RPBE predicts that the (110) surface of NiPdSi2 [Pmc21] (remark: on (110), nearest to Si) has a dissociative adsorption barrier of gas-phase H₂ (RPBE) of 0.50 eV and a H₂ dissociation TS energy (RPBE) of 0.50 eV. DFT-r2SCAN predicts that the (111̄) face of SnSi₂O₆ [C2/c] has a surface energy of 1.1 J m-2. DFT-r2SCAN predicts that Hf₂TcCo [Fm3̄m] has a largest site-resolved magnetic moment of 1.21 Bohr magnetons, a saturation magnetisation μ_0M_s of 0.00 T, an absolute value of the spin polarization at E_F of 0.00 % and an energy of the lowest non-ferromagnetic order relative to the ferromagnetic state of -58 meV per magnetic atom. r2SCAN0 predicts that Ba₁₆Zr₇MoO₃₂ [P4/mmm] (remark: the magnetic order is undecided) has a largest site-resolved magnetic moment of 1.07 Bohr magnetons and a saturation magnetisation μ_0M_s of 0.03 T. vdW-DF3-opt2 gives DyHO [R3̄m] a ρ of 7.92 g/cm³ and an energy relative to competing phases of 11 meV atom⁻¹. DFT-r2SCAN gives ScAu4 [I4/m] a ρ of 15.62 g/cm³, an energy relative to competing phases of -37 meV atom⁻¹, a cohesion energy of 4.13 eV/atom and a D(E_F) of 0.29 per eV per atom. HSEsol predicts that Bi₆O₈S [R3̄] has a V/N of 18 Å³/atom. vdW-DF-cx predicts that Sr3Bi2Te2S4 [R-3m] has a formation enthalpy of -1.4 eV/atom. r2SCAN+rVV10 gives K2TeI2Cl4 [I4/m] a V/N of 33 Å³/atom. DFT-HSE06 predicts that Sr3Mg2O5 [Immm] has a computed bandgap energy of 2.7 eV. r2SCAN+rVV10 gives Zn₃TeSe₂ [Cc] a bulk modulus B_0 of 62 GPa. DFT-r2SCAN gives the (131) surface of YCoSi2 [Cmcm] (no spin) a vacuum work function of 4.0 eV. r2SCAN, against HSE06's band edges gives Sc substituting for Hf (ScHf) in Sr₂HfO₄ [P4₂/ncm] an E_A − E_V of 1.15 eV, an ionization energy of the deepest defect level, measured from the nearer band edge of 1.15 eV, a peak emission energy E_em of the defect of 3.20 eV and a classical energy barrier to non-radiative capture at the defect of 2.38 eV. DFT-r2SCAN predicts that ZnZrNb₂O₈ [C2/c] has a bulk modulus B_0 of 133 GPa. DFT-r2SCAN predicts that α-BaZr(PO4)2 [C2/m] has a ρ of 3.86 g/cm³, an energy relative to competing phases of -14 meV atom⁻¹ and a cohesion energy of 6.16 eV/atom. DFT-PBEsol gives Bi₂TiO₅ [Cmc2₁] a total magnetic moment per atom of 0.0 μ_B/atom.